Crystal  Symmetry  System  Functional  Remark  Result
orthorhombic Ba₃SrZn₈Al₂Sn₆  Fmm2  -  DFT-PBEsol  -  energy of mixing ΔE_mix (reference states: Ba₂Zn₄AlSn₃ and Sr₂Zn₄AlSn₃, both in space group P4̄m2) 1.826 meV per atom
rhombohedral ScCu₉Ga₂  R3̄m  In_Ga, 1 of 8 replaced  DFT-PBEsol  -  unit-cell parameter a 4.832 angstrom; c-axis length 23.57 angstrom; mean dopant–neighbour distance over the 16 closest atoms 2.919 angstrom; atomic volume change ΔΩ/Ω0 0.746 %
tetragonal ScIrCoB₂  I4̄m2  neutral V_Co, 25-atom cell, μi = μi(pure element)  OFR2  doubtful: it includes the strain energy of another functional's geometry  formation energy 2.13 eV
In4NAs2Sb  R3m  -  r2SCAN+SOC  -  D(E) averaged from about 0.4 eV below to about 0.4 eV above EF 0.102 states/eV per atom